crystal & symmetry & system & method & remark & result \\
\hline
Cl1 La1 O4 Sb2 & P4/mmm & - & DFT-HSE06 & - & computed band gap 1.42 eV \\
Eu2O2Se & P-3m1 & - & DFT-PBEsol & - & density of states within about 0.2 eV of the Fermi level 1.929 states/eV per atom; spin polarisation near the Fermi level 98.53 %; largest spin moment on one atom 6.111 μB \\
C$_{6}$H$_{6}$N$_{2}$O$_{2}$Se & P-1 & - & r²SCAN+D3(BJ) & - & hole mass (harmonic mean over directions) 2.840 m_e \\
Al3 As2 In3 Sb4 & P3m1 & - & PET-OMAD-S (machine-learned potential) & - & volume 29.6 Å³/atom \\
Ba1 Br1 P1 Sr1 & R3m & - & PET-OMat-S (machine-learned potential) & - & energy of formation -1.63 eV/atom \\
Ti-Pt compound Ti$_{3}$Pt & Pm-3n & - & DFT-r2SCAN & - & density of states within about 0.2 eV of the Fermi level 1.196 states/eV per atom; shear modulus (Hill average) 57.81 GPa; Young's modulus (Hill average) 155.8 GPa; elastic constant C11 262.2 GPa; elastic constant C12 123.4 GPa; elastic constant C44 51.17 GPa \\
In2 Se1 Te1 & Fmmm & - & DFT-HSE06 & - & computed smallest direct gap 0.366 eV; hole mass (harmonic mean over directions) 0.315 m_e \\
Hf-Au-Zn compound HfAu$_{5}$Zn$_{4}$ & P4/mmm & (001)-plane biaxial strain: -2% & DFT-r2SCAN & - & computed band gap 0.00 eV \\
barium yttrium lithium telluride BaYLiTe$_{3}$ & Cmcm & - & BLYP & - & energy of formation -1.65 eV/atom \\
C18H16Cl2N4Pd & P-1 & at 1 GPa & DFT-r2SCAN & doubtful & mean electron mass 8.50 m_e \\
Rh-Mn-In compound Rh$_{2}$MnIn & P4/mmm & - & DFT-PBEsol & - & elastic constant C12 148.4 GPa; elastic constant C13 150.2 GPa; elastic constant C33 260.9 GPa; elastic constant C44 104.3 GPa; largest spin moment on one atom 3.518 μB; Poisson's ratio (Hill average) 0.308 \\
tungsten cobalt silicide WCoSi & F-43m & - & DFT-PBEsol & - & energy of formation -0.12 eV/atom \\